Computed values

Within r²SCAN, Al2Pt3Nb (space group P4/mmm) is found to have a states at the Fermi level per eV per atom of its element (Nb 4d) of 1.06, a states at the Fermi level per eV per atom of its element (Pt 5d) of 0.36 and a states at the Fermi level per eV per atom of its element (Al 3p) of 0.18.
Within r²SCAN, Sn2GaCa (space group I4/mmm) is found to have a colour CIELAB (L*) of 91, a colour CIELAB (a*) of -3, a colour CIELAB (b*) of 3 and a colour CIELAB (C*) of 4.
Within r²SCAN+U+rVV10, Li2Mn(SO4)2·2H2O (space group P21/c) is found to have a mean Bader charge (Li) of 0.91 e, a mean Bader charge (Mn) of 1.62 e, a mean Bader charge (H) of 0.65 e, a mean Bader charge (S) of 4.08 e and a mean Bader charge (O) of -1.42 e.
Pd12Au6Sn (space group R-3) was studied in r²SCAN, where its plasma frequency equals 3.89 eV, its rms Fermi velocity equals 3.88 ×10⁵ m/s, its resistivity times mean free path equals 16.3 ×10⁻¹⁶ Ω m², its lowest plasma frequency equals 3.40 eV, its highest plasma frequency equals 4.73 eV and its resistivity times mean free path along best axis equals 11.4 ×10⁻¹⁶ Ω m².